Relaxed structures from a DFT study of Hg on Ti's site in SrTiO3 (I4/mcm)

They can include metastable forms and reference structures, such as a clean host or a free molecule. Learned potentials proposed many of the starting structures, and made any amorphous part.

A periodic cell (HgO78Sr26Ti25), relaxed in HSE06:
130
Lattice="11.0356 -5.5178 0 8.2767 8.2767 3.913 -2.7588 2.759 11.7386" pbc="T T T"
Sr 11.036 -2.799 1.951
O 8.339 -2.562 2.032
O 10.931 -0.167 2.023
O 5.429 -0.123 2.006
Sr 2.765 0.014 1.961
Sr 8.265 0.009 1.953
Sr 5.529 2.746 1.951
O 2.735 2.844 2.018
O 6.823 1.377 3.8
O 12.361 1.395 3.847
O 9.576 6.881 3.826
O 9.589 -4.147 3.883
Ti 8.309 -2.759 3.882
Ti 5.542 0.009 3.902
Ti 11.029 -0.025 3.87
O 15.13 1.338 3.888
O 1.312 1.397 3.882
O 4.067 1.351 3.915
O 9.598 1.356 3.892
Ti 2.776 2.758 3.894
Ti 8.281 2.772 3.898
Ti 5.527 5.522 3.883
O 6.829 6.906 3.886
O 6.864 -1.369 4.03
O 12.394 -1.361 4.024
Ti 13.788 2.733 3.968
O 4.108 4.105 4.046
Ti 11.081 5.514 3.967
O 4.113 -1.411 4.069
O 9.639 -1.394 4.126
O 6.871 4.142 4.053
O 9.611 4.098 4.055
O 12.37 4.16 4.18
O 15.208 4.147 4.277
Sr 8.277 5.555 5.84
O 10.955 5.725 5.836
O 8.217 -2.888 5.944
Sr 11.027 -2.751 5.87
Sr 2.739 0.033 5.866
Sr 8.278 -0.009 5.86
Sr 13.791 -0.031 5.869
O 11.043 0.111 5.94
O 5.56 0.153 5.927
O 8.125 2.535 5.902
O 2.698 2.653 5.931
Sr 11.026 2.737 5.858
Sr 16.579 2.732 5.896
Sr 5.509 2.786 5.854
Sr 13.8 5.543 5.906
O 5.477 5.607 5.941
O 8.218 8.181 5.911
O 13.788 2.527 5.979
O 9.553 4.1 7.533
O 12.395 4.105 7.637
Ti 8.24 -2.716 7.811
O 6.845 -1.415 7.816
O 9.606 -1.391 7.789
Ti 11.033 0.023 7.796
Ti 5.535 0.069 7.818
Ti 2.748 2.786 7.807
Ti 8.296 2.806 7.758
Ti 13.796 2.77 7.8
O 1.326 4.106 7.826
O 4.075 4.134 7.793
O 6.832 4.083 7.813
O 15.134 4.143 7.772
Ti 5.516 5.54 7.809
Ti 11.069 5.516 7.813
Ti 8.31 8.274 7.83
O 4.112 1.371 7.939
O 9.62 1.368 7.936
O 9.613 6.93 7.914
O 1.353 1.349 7.959
O 12.385 1.345 8.009
O 15.164 1.373 8.012
O 6.868 6.863 7.952
O 6.85 1.32 8.058
O 10.832 5.131 9.515
Sr 8.266 5.54 9.749
O 8.233 -2.645 9.833
O 5.366 -0.193 9.847
O 10.967 -0.118 9.85
Sr 8.278 -0.025 9.784
Sr 2.724 0.083 9.8
Sr 11.032 2.682 9.773
Sr -0.004 2.772 9.794
Sr 5.496 2.768 9.77
O 2.752 2.857 9.837
O 8.344 2.933 9.84
O 13.725 2.919 9.849
O 5.484 5.369 9.846
Sr 2.766 5.502 9.773
Sr 13.816 5.534 9.77
Sr 5.529 8.286 9.767
O 8.216 8.401 9.822
O 12.382 6.891 11.456
O 1.323 1.39 11.649
O 6.86 1.422 11.607
O 9.579 6.863 11.567
Ti 5.47 -0.084 11.734
Ti 11.062 -0.012 11.713
O 4.086 1.371 11.735
O 9.596 1.359 11.729
O 12.356 1.381 11.706
Ti 8.228 2.677 11.687
Ti 13.854 2.724 11.709
Ti -2.724 2.753 11.724
Ti 2.787 2.764 11.733
Ti 5.569 5.5 11.715
O 4.064 6.875 11.673
O 6.822 6.908 11.69
O 6.879 -1.337 11.844
O 1.352 4.15 11.847
Hg 11.005 5.497 11.765
Ti 8.225 8.349 11.767
O 9.635 -1.41 11.873
O 4.107 4.117 11.884
O 15.17 4.089 11.887
O 6.88 4.156 11.868
O 6.896 9.651 11.886
O 12.421 4.133 12.002
O 9.627 4.102 12.104
Sr 11.041 2.697 13.72
Sr 8.247 5.521 13.731
Sr 13.797 5.493 13.719
O 5.485 5.637 13.742
O 8.264 8.099 13.719
Sr 5.53 8.278 13.714
O 13.777 2.606 13.758
O 11.117 5.905 14.015

A periodic cell (HgO78Sr26Ti25, charge -2), relaxed in HSE06:
130
Lattice="11.0356 -5.5178 0 8.2767 8.2767 3.913 -2.7588 2.759 11.7386" pbc="T T T"
Ti 0.047 -0.013 0.004
Sr 8.279 0.016 1.949
Sr 5.53 2.722 1.926
Sr 11.039 -2.796 1.957
O 8.254 -2.595 2.029
O 5.447 -0.12 1.995
Sr 2.776 0.004 1.965
O 2.717 2.841 2.015
O 10.885 -0.222 2.051
O 9.527 -4.187 3.837
O 15.086 1.3 3.814
O 6.784 1.43 3.801
O 9.516 6.825 3.827
Ti 8.313 -2.759 3.892
Ti 5.547 0.005 3.911
Ti 11.045 -0.011 3.873
O 4.022 1.315 3.9
O 9.547 1.304 3.884
O 1.271 1.439 3.889
O 12.3 1.401 3.868
Ti 2.774 2.756 3.897
Ti 8.298 2.759 3.894
Ti 13.838 2.759 3.944
Ti 5.559 5.493 3.881
O 6.783 6.937 3.905
O 4.15 -1.439 4.043
O 6.892 -1.323 4.033
O 12.424 -1.337 4.032
O 4.143 4.069 4.035
O 9.66 4.053 4.033
Ti 11.087 5.509 3.953
O 9.653 -1.455 4.126
O 6.926 4.174 4.133
O 15.21 4.061 4.167
O 12.398 4.201 4.196
Sr 2.738 0.039 5.834
O 8.208 -2.88 5.934
Sr 11.047 -2.753 5.878
Sr 8.283 -0.022 5.862
Sr 13.794 -0.033 5.852
O 11.01 0.106 5.94
O 5.578 0.179 5.885
O 8.201 2.554 5.904
O 2.715 2.671 5.922
Sr 11.025 2.728 5.858
Sr 16.583 2.739 5.887
Sr 5.535 2.759 5.858
Sr 8.288 5.534 5.858
Sr 13.819 5.533 5.894
O 5.432 5.635 5.937
O 10.919 5.725 5.858
O 8.239 8.17 5.912
O 13.79 2.529 5.956
O 12.329 4.07 7.625
O 9.51 4.187 7.632
O 4.016 -0.956 7.704
Ti 8.305 -2.776 7.823
O 6.731 -1.482 7.788
O 9.502 -1.275 7.794
Ti 5.544 -0.008 7.798
Ti 11.054 -0.02 7.801
Ti 8.297 2.728 7.78
Ti 13.817 2.739 7.802
Ti 2.811 2.755 7.821
O 1.233 4.063 7.809
O 6.766 4.072 7.777
O 15.054 4.201 7.795
O 3.974 4.282 7.806
Ti 5.519 5.51 7.801
Ti 11.064 5.478 7.804
Ti 8.299 8.265 7.845
O 1.456 1.282 7.922
O 4.254 1.611 7.939
O 6.907 6.837 7.932
O 6.969 1.323 8.007
O 12.434 1.304 7.994
O 9.701 1.465 7.952
O 15.208 1.468 8.017
O 9.646 6.981 7.968
O 10.937 5.193 9.579
Sr 8.27 5.49 9.711
Sr 13.824 5.52 9.744
O 8.184 -2.633 9.834
O 10.975 -0.125 9.841
Sr 8.277 -0.014 9.781
Sr 2.784 0.053 9.789
Sr 11.028 2.701 9.762
Sr 0.026 2.759 9.81
Sr 5.551 2.773 9.79
O 2.713 2.855 9.824
O 8.283 2.9 9.834
O 13.703 2.917 9.843
O 5.514 5.379 9.832
Sr 2.756 5.502 9.777
Sr 5.524 8.294 9.764
O 8.151 8.473 9.796
O 5.453 -0.132 9.852
O 9.271 6.831 11.571
Ti 5.532 -0.004 11.729
Ti 11.037 0.014 11.712
O 9.486 1.202 11.708
O 3.993 1.283 11.714
O 1.26 1.428 11.677
O 6.733 1.433 11.683
O 12.272 1.418 11.711
Ti 8.268 2.746 11.723
Ti 2.787 2.767 11.737
Ti 13.844 2.768 11.722
Hg 11.083 5.51 11.732
Ti 5.531 5.564 11.708
O 3.981 6.711 11.664
O 6.659 7.043 11.712
Ti 8.288 8.293 11.745
O 15.313 3.969 11.85
O 1.396 4.182 11.849
O 9.688 -1.5 11.863
O 6.905 -1.316 11.874
O 4.166 4.018 11.859
O 6.925 4.21 11.874
O 6.959 9.817 11.897
O 9.617 3.846 12.066
O 12.675 4.075 12.132
Sr 11.085 2.712 13.718
Sr 8.307 5.519 13.682
O 5.468 5.632 13.749
O 8.258 8.143 13.735
Sr 5.552 8.267 13.718
Sr 13.851 5.524 13.766
O 2.854 8.022 13.795
O 10.92 5.833 13.947
